Simulation summary

Task: estimate the DFT-PBEsol result for monoclinic K2BiSbS2Te2 in P2_1/m, #11 (2:2 superlattice) (remark: doubtful).
Answer: direction-averaged hole mass m_h (harmonic mean) 0.892 m_0

Q: What does PET-MAD-S 1.6 (machine-learned potential) give for tetragonal Sr4CaCdN2Bi2 in P4/mmm, #123 (1:1 superlattice)?
A: The bulk modulus K is 50 GPa.

Task: estimate the WC result for cubic Lu3PbC in Pm-3m, #221.
Answer: electronic density of states near the Fermi level (within about 0.4 eV) 0.421 states/eV per atom

Task: estimate the HISS result for tetragonal Sc2HfIn in P4/mmm, #123.
Answer: average volume per atom 23.0 Å³/atom

Task: estimate the DFT-PBEsol result for tetragonal LaCoBi2 in P4/nmm, #129.
Answer: magnetic moment per atom 0.24 Bohr magnetons per atom

Q: What does DFT (r2SCAN) give for MgZnC3 in P2/m (1 + 1 superlattice)?
A: The average distance d_avg from Mg to the 6 nearest atoms is 2.343 angstrom and the average distance d_avg from Zn to the 6 nearest atoms is 2.312 angstrom.

Q: What does hybrid DFT (HSE06) give for orthorhombic La4GeSi3 in Pmm2, #25?
A: The calculated bandgap energy is 0.00 eV.

Task: estimate the vdW-DF2 result for orthorhombic LiLa2AuO2TeS in Pmm2, #25 (1:1 superlattice).
Answer: direction-averaged hole mass m_h (harmonic mean) 0.457 m_0

Task: estimate the MS1 result for Ti2As in I4/mmm (remark: doubtful: it includes the strain energy of another functional's geometry).
Answer: E_form -0.89 eV/atom

Task: estimate the DFT (r2SCAN) result for Al2SbAs in Cmmm (3 + 3 superlattice).
Answer: E_form -0.34 eV/atom

Task: estimate the DFT (r2SCAN) result for monoclinic SrCaCo4Ga4 in P2/c, #13 (2:2 superlattice) (remark: doubtful: the gap is so narrow that the bands may be crossed or inverted).
Answer: calculated bandgap energy 0.07 eV

Task: estimate the LDA (VWN) result for CoNiFe2 in Imm2.
Answer: electronic density of states near the Fermi level (within about 0.4 eV) 1.479 states/eV per atom, spin polarization ratio near the Fermi energy 6.20 % and largest single-site spin moment (m_max) 1.958 Bohr magnetons

Task: estimate the hybrid DFT (HSE06) result for FeB-type TiSi in Pnma (remark: doubtful: it includes the strain energy of another functional's geometry).
Answer: E_form -0.83 eV/atom
Measurements on it find a formation enthalpy of -159 kJ/mol, or -0.824 eV/atom.

Task: estimate the hybrid DFT (HSE06) result for trigonal Au6CuPdIn2 in P3m1, #156 (1:1 superlattice).
Answer: calculated bandgap energy 0.00 eV

Task: estimate the PET-MAD-S 1.6 (machine-learned potential) result for orthorhombic TaNbPd2 in Pccm, #49 (2:2 superlattice).
Answer: E_form -0.36 eV/atom

Task: estimate the r²SCAN+D3(BJ) result for monoclinic ZrSnPt2S2Se6 in Pm, #6 (2:2 superlattice).
Answer: average distance d_avg from Sn to the 6 nearest atoms 2.639 angstrom and average distance d_avg from Zr to the 6 nearest atoms 2.662 angstrom